First-principles data

[r²SCAN] amorphous InGaZnO4 of low density (5.53 g/cm³), Ga atom (bonded to 4 O; 3.60 Å from the defect) at an O vacancy (charge +2; the missing O was bonded to 2 In and 2 Zn; nearest metals In at 2.0 Å, Zn at 2.5 Å, In at 2.6 Å, Zn at 3.1 Å and Zn at 3.3 Å) (remark: such values missed their lab check; a learned potential made the glass; includes a lasting rearrangement of the glass): ⁷¹Ga QCC (C_Q) = 17.8 MHz, quadrupolar asymmetry = 0.25